DFT results

atomic Mo adsorbed on Mo(110) precovered with 4.5 CN per nm², in-plane cell area 1.12 nm²; rev-vdW-DF2 (remark: this method missed its lab check on clean surfaces); formation energy (against Mo(s)) 0.48 eV; change in adsorption energy from the clean surface (positive if weaker) -0.64 eV
an interstitial O2 molecule in amorphous In-Ga oxide (In:Ga = 1:5), at a site beside a void where it rests at charge 0 as a triplet O2 molecule, with O bonded to no metal, and O bonded to no metal, Fermi level at the conduction band minimum, against O2 gas; DFT (r2SCAN) (remark: a learned potential made the glass; not checked against measurements, and a related check on crystals missed; without dispersion; one site in one model; includes a lasting rearrangement of the glass); formation energy (charge -2) -0.80 eV
Al(hfac) adsorbed on Cu(111), hfac: hexafluoroacetylacetonate; r²SCAN+rVV10//rev-vdW-DF2 (remark: the same calculation in rev-vdW-DF2 missed its lab check); formation energy (against Al(s), H2O(g), CH4(g), HF(g) and H2(g)) 8.05 eV
ring-closed C(CH<sub>2</sub>CH<sub>3</sub>)(Si)CHCHCHCH adsorbed on the silicon-terminated (111) face of CoSi<sub>2</sub>; r²SCAN+rVV10//rev-vdW-DF2 (remark: the same calculation in rev-vdW-DF2 missed its lab check); formation energy (against CH4(g), SiH4(g) and H2(g)) 6.64 eV
O_i in a-InGaZnO<sub>4</sub>, site hosting a peroxide anion at net defect charge 0, cation–O distances 1.91 Å (Ga) and 2.13 Å (In) for one atom, 2.19 and 2.33 Å (both In) for the other, electron chemical potential at the CBM, ½O<sub>2</sub> reference state; DD-PBE0 (remark: a learned potential made the glass; not checked against measurements, and a related check on crystals missed; a single hole may be bound too weakly; one site in one model); formation energy (charge -1) -0.16 eV
self-trapped-hole peroxide center with net charge +2 in amorphous In-Zn mixed oxide ([In]:[Zn] = 1:1), in a few-Å radius around an O site at the VB edge (original nearest neighbors Zn 1.91 Å, Zn 1.95 Å, In 2.09 Å), E<sub>F</sub> at the CB edge, perfect film as reference; HISS (remark: a learned potential made the glass; not checked against measurements, and a related check on crystals missed; one site in one model); formation energy (charge +2) 3.65 eV
Cp adsorbed on Al/Ni-terminated NiAl(110) precovered with 12.2 Al per nm², 1.64 nm² cell; rev-vdW-DF2 (remark: this method missed its lab check on clean surfaces); formation energy (against CH4(g) and H2(g)) 5.03 eV
N occupying the oxygen site in amorphous 3:2:1 In-Ga-Zn oxide, O site, originally CN = 3 with r(O–Ga) = 1.85, 1.88 Å and r(O–In) = 2.20 Å, E<sub>C</sub> − E<sub>F</sub> = 0, w.r.t. ½N<sub>2</sub> and ½O<sub>2</sub>; DD-PBE0 (remark: a learned potential made the glass; not checked against measurements, and a related check on crystals missed; a single hole may be bound too weakly; one site in one model); formation energy (charge 0) 4.54 eV
Al(N(CH<sub>3</sub>)<sub>2</sub>)3Cl adsorbed on a (110)-oriented, aluminum-terminated Al<sub>3</sub>Ta substrate; r²SCAN+rVV10//rev-vdW-DF2 (remark: the same calculation in rev-vdW-DF2 missed its lab check); formation energy (against Al(s), CH4(g), NH3(g), HCl(g) and H2(g)) 1.20 eV
N occupying the oxygen site in amorphous 2:3:1 In-Ga-Zn oxide, O site, originally CN = 3 with r(O–Ga) = 1.84, 1.87 Å and r(O–In) = 2.07 Å, E<sub>C</sub> − E<sub>F</sub> = 0, w.r.t. ½N<sub>2</sub> and ½O<sub>2</sub>; DD-PBE0 (remark: a learned potential made the glass; not checked against measurements, and a related check on crystals missed; a single hole may be bound too weakly; one site in one model); formation energy (charge 0) 4.59 eV
F on O's site in amorphous In-Ga-Zn oxide (In:Ga:Zn = 1:3:6), at an O site originally bonded to Ga at 1.87 Å, Zn at 1.97 Å, Zn at 2.05 Å, Zn at 2.05 Å, Fermi level at the conduction band minimum, against ½F2 and ½O2; HISS (remark: a learned potential made the glass; not checked against measurements; one site in one model; includes a lasting rearrangement of the glass); formation energy (charge +1) -0.23 eV
vacant surface lattice site on (110)-oriented fcc Al, supercell enlarged to 160 sites, unreconstructed; RPBE (remark: not checked against measurements; this ideal face wouldn't be stable in equilibrium); formation energy (against the bulk) 0.18 eV
CI* on Ru(0001); optB88-vdW//rev-vdW-DF2 (remark: the same calculation in rev-vdW-DF2 missed its lab check); formation energy (against CH4(g), HI(g) and H2(g)) 0.43 eV
one F atom replacing one O atom in amorphous In-Ga oxide (In:Ga atomic ratio 1:1), O position with first-shell Ga at 1.82, 2.01 Å and In at 2.16, 2.20 Å in the undefected host, E<sub>F</sub> at the CB minimum, (1/2)F<sub>2</sub> and (1/2)O<sub>2</sub> as energy references; DFT (r2SCAN) (remark: a learned potential made the glass; not checked against measurements; one site in one model; in a larger cell the conduction band may take its electrons); formation energy (charge -1) 1.08 eV
O interstitial in amorphous In-Zn-O (In:Zn = 1:3), at a site where it rests at charge 0 as a peroxide ion, with O bonded to Zn at 2.12 Å, In at 2.16 Å, and O bonded to Zn at 1.99 Å, Zn at 2.04 Å, Zn at 2.13 Å, Fermi level at the conduction band minimum, against ½O2; hybrid DFT (HSE06) (remark: a learned potential made the glass; not checked against measurements, and a related check on crystals missed; a single hole may be bound too weakly; one site in one model); formation energy (charge -1) 0.31 eV
NH<sub>2</sub> adsorbed on the Ir(111) surface precovered with 13.6 × 10^14 F atoms/cm², in-plane cell area 1.03 nm²; RPBE//rev-vdW-DF2 (remark: the same calculation in rev-vdW-DF2 missed its lab check on clean surfaces); formation energy (against NH3(g) and H2(g)) -0.40 eV; change in adsorption energy from the clean surface (positive if weaker) -0.48 eV